CuAl5 (P-3m1), -4.5% uniaxial strain along [0001], other dimensions held
functional: GGA-PBEsol
avg. NN distance r_NN: 2.643 Å
shortest Al–X distance (X in the first shell): 2.524 Å
first-shell Al bond distance (max.): 2.809 Å

SnZrS4, sheet
functional: GGA-PBEsol
avg. NN distance r_NN: 2.547 Å
vertical distance between the top and bottom atoms: 2.932 Å
unit cell dimension a: 3.628 Å
lattice constant b: 6.378 Å
⟨d_NN⟩ (Sn site, 6-fold coordination): 2.572 Å